{"compound": "ZnI₂ (zinc iodide)", "space_group": "I-42d, #122", "method": "r2SCAN, static, by perturbation theory", "static powder d_eff [pm/V]": 9.11, "largest static nonlinear optical coefficient d for parallel polarisations [pm/V]": 12.44}
{"compound": "PaRuSn", "space_group": "C2/m, #12", "method": "r2SCAN meta-GGA", "magnetic moment per atom [Bohr magnetons per atom]": 0.0}
{"compound": "LaH3", "space_group": "P63cm", "system": "temperature: 300, bands: hse06, carriers: holes, doping: 19", "method": "strained cells' levels (r2SCAN, without spin-orbit coupling)", "valence-band deformation potential [eV]": 0.3}
{"compound": "WO₂Cl₂ (tungsten(VI) dichloride dioxide)", "space_group": "Fmm2, #42", "method": "an independent-particle absorption spectrum (r2SCAN+D4, shifted to HSE06's gap)", "remark": "on HSE06's gap", "Abbe number (ν_d)": 11.8}